Simulation summary

| Crystal | Case | Method | Remark | Result |
|---|---|---|---|---|
| O vacancy with added H and F near the a-SiO2/a-InGaZnO4 interface | distance from interface 1 into the amorphous SiO2: 1.6 Å | r²SCAN | one site in one model; one charge is only metastable; includes a wider rearrangement of the stack; the same calculation in HSE06 missed its lab check | defect level (+2/0) above EV of a-InGaZnO4 2.61 eV |
| V_O with 2 Al replacing 2 adjacent Hf near the a-HfO2/a-InGaZnO4 interface | distance from interface 1 into the amorphous HfO2: 0.0 Å | r²SCAN | one site in one model; the glass itself may hold the carrier; the defect moves or rebonds away from this site; includes a wider rearrangement of the stack; involves a charge at which the stack's own anions bond to each other; an unsure charge correction; the same calculation in HSE06 missed its lab check | defect level (+2/0) above EV of a-InGaZnO4 0.19 eV |
| near-interface N_O in an a-Al2O3/a-InGaZnO4 stack | 5.2 Å from interface 2 in a-Al2O3, coordinated by 3 Al | HSE06 | one site in one model; a metastable level; includes a wider rearrangement of the stack; not converged with the cell's size; this method missed its lab check | defect level (+2/+1) above EV of a-InGaZnO4 2.19 eV; (+2/+1) charge transition level below the CBM of amorphous InGaZnO4 0.44 eV; defect level (+2/+1) above EV of a-Al2O3 1.87 eV; (+2/+1) charge transition level below the CBM of amorphous Al2O3 3.57 eV; defect level (+1/0) above EV of a-InGaZnO4 2.22 eV; (+1/0) charge transition level below the CBM of amorphous InGaZnO4 0.40 eV |